Computed values

formula, symmetry, case, method, remark, result, measured
BeCu2ZrS4, P1, -, mBEEF, -, computed band gap Eg 1.15 eV, -
Au, Fm-3m, +1.2% uniaxial strain along [110], MS1, -, computed band gap Eg 0.00 eV, "unstrained Au (Fm-3m): band gap 0 eV (a metal, no gap)"
PtMoTe4, C2/m, -, SCAN, -, electronic DOS in a window of about ±0.2 eV centered on the Fermi energy 0.431 states/eV per atom, -
rubidium orthosilicate, "P-1, no. 2", -3% axial strain along [100] at fixed cross-section, GGA-PBEsol, -, computed band gap Eg 2.87 eV, -
PbSn4Te5, C2/m, -, PET-OMat-S (machine-learned potential), -, softest optical mode frequency at q = 0 (negative if unstable) -28.28 1/cm, -
V4CrMn3 intermetallic, "P4/mmm, no. 123", -, PET-OMat-S (machine-learned potential), -, bulk elastic modulus 220 GPa, -
molybdenum tin selenide (MoSn3Se8), "P3m1, no. 156", -, r²SCAN+rVV10, -, ΔHf -0.38 eV/atom, -
lanthanum scandium aluminum oxide (LaScAl2O6), "P-3m1, no. 164", +1.5% axial strain along [11-20] at fixed cross-section, G0W0+BSE, doubtful, exciton binding energy (lowest direct state) 0.629 eV; energy of the lowest optically active exciton 5.019 eV, -
digallium pentatelluride, "I4/m, no. 87", strained +2.25% in shear between [001] and [100], r2SCAN meta-GGA, -, E_strained − E_unstrained 0.838 meV atom⁻¹; stress in shear 0.363 GPa, -
lanthanum iridium oxide (La6IrO12), "R-3, no. 148", "(0001)-plane biaxial strain: +3%, cell clamped out of plane", r2SCAN meta-GGA, -, magnetic moment per atom 0.16 μ_B/atom, -
Pt7Ag, Fm-3m, -, BEEF-vdW, -, average volume per atom 16.1 Å³ per atom, -
zirconium niobium nitride (Zr4NbN4), "I4/m, no. 87", -, GGA-PBEsol, -, average volume per atom 12.7 Å³ per atom, -
calcium aluminum sulfide (Ca2Al2S5), "P-3m1, no. 164", -, PBEsol+D3(BJ), -, electron effective mass 0.29 m₀, -
magnesium zinc mercury telluride (MgZn3Hg2Te6), "C2, no. 5", +1.6% biaxial strain parallel to (001), HSE06 hybrid DFT, -, computed band gap Eg 1.35 eV, -
barium lead tantalum sulfide (BaPbTa2S6), "P4/mmm, no. 123", -, r2SCAN meta-GGA, -, computed band gap Eg 0.00 eV, -
GeTeS4, P2/m, -, rev-vdW-DF2, -, electronic DOS in a window of about ±0.2 eV centered on the Fermi energy 0.125 states/eV per atom; Hill shear modulus 17.96 GPa; E_VRH 45.66 GPa; ν_VRH 0.271, -